Computed values

- β-Si3N4(0001) surface with 6.0 NH2 groups and 6.0 NH groups per nm², etch step (*N)2(*NH)GeF + HCl(g) → (*N)2GeClF···*NH2 (HCl adding across the Ge-N back bond (to *NH); Ge in place of the reacting Si atom), cell area 1.50 nm²: transition-state theory on r2SCAN+rVV10 (remark: this method missed its lab check on barriers; a higher saddle may lie on the way; a proton is already shared or passed in the adsorbed state) log10 of the rate constant in s⁻¹ for passage from the adsorbed state through the TS at 25 °C -6.7, log10 of the rate constant in s⁻¹ for passage from the adsorbed state through the TS at 250 °C 1.8, log10 of the rate constant in s⁻¹ for passage from the adsorbed state through the TS at 600 °C 6.4
- V_N–F pair near the Si3N4/GaN heterointerface on the polar faces, interface 1, GaN (0001) (Ga face)/amorphous Si3N4, d = 3.4 Å into the Si3N4: hybrid DFT (HSE06) (remark: one site in one model; not checked against measurements) binding energy of F relative to a free F atom (positive if bound), charge state 0 before and after binding 5.45 eV, binding energy with respect to free atomic fluorine (positive if favorable) for a Fermi level at the GaN valence band edge 6.83 eV, binding energy with respect to free atomic fluorine for a mid-gap Fermi level in GaN (positive means favourable) 5.22 eV, energy released on binding a free F atom with the Fermi level at the bottom of the GaN conduction band 5.37 eV
- the reaction Ru(CH2CHCHCH2)(PhEt)* → Ru(cyclo[C(CHCH3)CHCHCHCHCH])(CH2CHCHCH2)* + H* on Ru(0001) precovered with 7.5 NH per nm², 1.59 nm² cell, PhEt: ethylbenzene: harmonic transition-state theory on rev-vdW-DF2 (remark: this method missed its lab check on clean surfaces' barriers; the layer has a lower arrangement that the search missed; may be too fast, as any rise to the separated fragments isn't counted) log10 of the reactive sticking coefficient at 300 °C, neglecting site blocking by the layer 0.0
- a-In-Zn-O (cation ratio In:Zn = 5:1), In atom (bonded to 5 O; 3.87 Å from the defect) at an O vacancy holding one H (charge +1; as H on metal; the missing O was bonded to 3 In; nearest metals In at 2.0 Å, In at 2.3 Å, In at 2.3 Å, Zn at 3.0 Å and In at 3.4 Å): HSE06 on r2SCAN geometries (remark: such values missed their lab check, which had only other elements; a learned potential made the glass) QCC C_Q for In-115 180 MHz
- fluorine-terminated germanium (110) with one Ge-F bond per top-layer atom, etch step (*Ge)GeF3 + *Ge-F → *Ge + *Ge + GeF4(g) (GeF4 leaving, with a neighbour's F; once the site has reacted with 2 F2), cell area 1.36 nm²: RPBE//r2SCAN+rVV10 (remark: r2SCAN+rVV10 missed its lab check on barriers; may include the relief of strain in an etched pit; other bonds change too) transition-state energy relative to the adsorbed products 0.64 eV
- a-Ga-Zn-O (cation ratio Ga:Zn = 1:2), O atom (bonded to 1 Ga and 2 Zn; 3.30 Å from the defect) at an O vacancy (charge +2; the missing O was bonded to 4 Zn; nearest metals Zn at 2.2 Å, Zn at 2.6 Å, Zn at 2.8 Å, Ga at 3.1 Å and Zn at 3.3 Å): DFT (r2SCAN) (remark: not checked against measurements; a learned potential made the glass; includes a lasting rearrangement of the glass; without the cell's charged background, about 0.2 eV higher per unit of positive charge; with the core hole its sign may differ) initial-state O 1s core-level binding energy shift relative to the O average in the defect-free film 0.24 eV, initial-state O 1s core-level shift (CLS) from the same atom's binding energy in the pristine structure 0.24 eV
- protonolysis reaction MoI4 + CH3CH(CH3)OH → Mo(CH3CH(CH3)O)I3 + HI in the gas phase: PW6B95-D3(BJ)//ωB97X-D3(BJ) (remark: the same calculation in ωB97M-V missed its lab check on transition metals' reaction enthalpies) ΔH of reaction at 298 K 19.3 kJ mol⁻¹
- otherwise clean InAs(110), reaction Al(CH3)2* → AlCH3* + CH3* (decomposition of an adsorbed fragment; the group's CH3 moves to a surface In atom that is bonded to its site, and its Al atom bonds to a surface As atom that is two bonds from its site) at two bonded surface atoms (In-CH3 and As-Al(CH3)2), 1.57 nm² cell: r2SCAN+rVV10 (remark: the surface rearranged as it relaxed) net Bader charge of the reacting As atom at the saddle point -1.23 e, net Bader charge of the reacting In atom at the saddle point 0.85 e, net Bader charge of the reacting Al atom at the saddle point 2.17 e, net Bader charge of the reacting C atom at the saddle point -0.43 e
- AlH2(acac)* → AlH2* + acac* over the Al-terminated NiAl(100) slab, acac: acetylacetonate: harmonic transition-state theory on optB88-vdW//rev-vdW-DF2 (remark: the same calculation in rev-vdW-DF2 missed its lab check on barriers) log10(k_rev/s⁻¹) at 300 °C, per site at unit coverages 6.4, log10 γ at 300 °C, γ = reaction probability per gas-surface collision 0.0
- Cl-covered Ge(001)-2×1, reaction PH3(g) + Cl* → PH2* + HCl(g) (exchange with a surface group; the two bonds swap partners) at a surface Sn atom next to Ge, 2.56 nm² cell: transition-state theory on r2SCAN+rVV10 (remark: not checked against measurements) log10 of the reaction rate per free site in s⁻¹ from the gas at 1 Torr and 300 °C -2.0, log10 of the reaction rate per free site in s⁻¹ from the gas at 1 Torr and 400 °C -1.4, log10 of the reaction rate per free site in s⁻¹ from the gas at 1 Torr and 500 °C -0.9, common logarithm of the rate constant in s⁻¹ for the adsorbed reactant to cross the barrier at 300 °C 6.7, common logarithm of the rate constant in s⁻¹ for the adsorbed reactant to cross the barrier at 400 °C 7.6, common logarithm of the rate constant in s⁻¹ for the adsorbed reactant to cross the barrier at 500 °C 8.3
- V_O + F near the interface of a-HfO2 on a-Al2O3, 0.9 Å from interface 1 on the amorphous Al2O3 side: DFT (r2SCAN) (remark: one site in one model; shallow levels aren't counted) equilibrium charge state over the entire bandgap of amorphous HfO2 1 e
- the reaction Zr(C2H5)CpCl2* + H* → ZrCpCl2* + C2H6* on Al-terminated D023-ZrAl3(110): harmonic transition-state theory on rev-vdW-DF2 (remark: this method missed its lab check on barriers; the barrier may be far too high, as the path may not begin at the reactant's lowest pose; the path may not begin at the reactant's pose) log10(k_rev/s⁻¹) at 300 °C, per site at unit coverages -1.1
- gas-phase ligand exchange between AlF3 and In(CH3)3 to form Al(CH3)F2 and In(CH3)2F: collision-limit rate theory on ωB97M-V//ωB97X-D3(BJ) (remark: not checked against measurements; no saddle was found, and the real rate may be far lower; the pair may be trapped as a complex) log10 k_∞ at 100 °C (upper limit, k_∞ in cm³ molecule⁻¹ s⁻¹) -15.0, log10 k_∞ at 200 °C (upper limit, k_∞ in cm³ molecule⁻¹ s⁻¹) -13.7, log10 k_∞ at 300 °C (upper limit, k_∞ in cm³ molecule⁻¹ s⁻¹) -12.9, log10 k_∞ at 400 °C (upper limit, k_∞ in cm³ molecule⁻¹ s⁻¹) -12.3
- o-hafnium(IV) oxide [Pca21], nearest-neighbor Mg_Hf–N_O pair, charge +2, spin 1/2, on the O site with 3 Hf at a mean 2.10 Å, about C1 symmetry, nucleus: Mg with 6 O at 1.93 to 2.36 Å and 1 N at 2.29 Å, part of the defect, 2.29 Å from the atom with the most spin: r2SCAN on HSE06 geometries (remark: the electron may be partly the host's own) ²⁵Mg nuclear quadrupole coupling constant 12.9 MHz, net spin within the atom's Voronoi cell 0.004 electrons
- a shorted capacitor of polar (Pca21) Hf0.5Zr0.5O2 (001) between Ag(110) electrodes, 8 cation planes thick, ordered alloy, fcc Ag strained to fit the film, abrupt single-domain model, polarization counted from cubic fluorite: PBEsol on r2SCAN+rVV10 geometries (remark: the same calculation in HSE06 missed its lab check; the electrode is strained by up to 6.8%; an electrode reconstructed) electron barrier Φ_e at the interface with negative bound polarization charge 2.47 eV, Φ_n (P pointing toward the interface) 1.98 eV, hole barrier height for polarization directed away from the interface 1.60 eV, depth of the valence-band maximum below the electrode Fermi level (P toward the interface) 2.09 eV
- a-Ga-Zn-O (cation ratio Ga:Zn = 2:1), Ga atom (neighbours O at 1.79, 1.90, 1.90 and 1.94 Å; nearest metal Ga at 3.09 Å; 4.75 Å from the defect) at an O vacancy (charge +1; the missing O was bonded to 2 Ga and 1 Zn; nearest metals Ga at 1.7 Å, Ga at 1.7 Å, Zn at 2.1 Å, Zn at 3.6 Å and Zn at 3.8 Å): LAK on r2SCAN geometries (remark: a learned potential made the glass; this form is never the stable one in HSE06) s-like net spin within the atom's PAW radius 0.001 electrons, n_p↑ − n_p↓ within the atomic PAW sphere 0.002 electrons, d-orbital spin population in the atom's PAW sphere 0.001 electrons